First-principles data

formula	system	functional	remark	result
hydrogen-terminated silicon (111) with one hydrogen atom on every surface atom	band of the C-H stretch of CH2 bonded to C and N (the lower in wavenumber of 2 such; 3 modes per cell) at the reacting site after the step Si-H* + Hf(NEtMe)4 → Si-Hf(NEtMe)3* + HNEtMe, 1.2 nm² cell	r2SCAN+rVV10	the product may have lower forms	average interatomic distance in the bonds that stretch 1.102 Å; Cartesian interatomic force constant along the bond 27.0 eV/Å²
hydroxylated α-cristobalite SiO2(101) (single silanols, 4.9 OH/nm²)	band of the antisymmetric Si-O stretch of O bonded to C and Si (mixed with the skeletal bend at Si bonded to C and three O; one mode per cell) at the reacting site after the step O-H* + SiPh(OMe)3 → O-SiPh(OMe)2* + MeOH, 1.6 nm² cell	rev-vdW-DF2	the product may have lower forms	average interatomic distance in the bonds that stretch 1.654 Å
β-Si3N4(0001) with NH2 and NH coverages of 6.0 and 6.0 nm⁻²	band of the N-H stretch of hydrogen-bonded NH2 bonded to two Si (2 modes per cell) at the reacting site after the step N-MoF5* + N2H4 → N-MoF4(NHNH2)* + HF (earlier: MoF6 binds at N-H and loses F as HF; one surface proton had also moved), 1.5 nm² cell	r2SCAN+rVV10	the product may have lower forms	average interatomic distance in the bonds that stretch 1.039 Å; Cartesian interatomic force constant along the bond 31.5 eV/Å²; d(H···N) 2.00 Å